Simulation summary

Crystal & System & Method & Remark & Shortest edge of the pseudocubic cell [Å] & Middle edge of the pseudocubic cell [Å] & Longest edge of the pseudocubic cell [Å] \\
\hline
monoclinic P21/c Hf$_{0.5}$Zr$_{0.5}$O$_2$ with 3.12% anion-site C doping and 3.12% of O sites vacant for charge compensation & cell and ions relaxed to zero stress, single Hf$_{16}$Zr$_{16}$C$_2$O$_{60}$ SQS cell & LDA & not checked against measurements & 5.082 & 5.164 & 5.245 \\
P21/c monoclinic phase of ZrO$_2$ with Sc dopants on 12.5% of cation sites and Mo co-dopants on 6.25% & cell and ions relaxed to zero stress, single Zr$_{26}$Sc$_4$Mo$_2$O$_{64}$ SQS cell & LDA & not checked against measurements & 5.058 & 5.160 & 5.207 \\
lanthanum and tungsten co-doped ZrO$_2$, antipolar orthorhombic phase (Pbca), at 6.25% and 3.12% of cation sites, respectively & cell and ions relaxed to zero stress, single Zr$_{29}$La$_2$WO$_{64}$ SQS cell & r2SCAN & not checked against measurements & 5.085 & 5.134 & 5.292 \\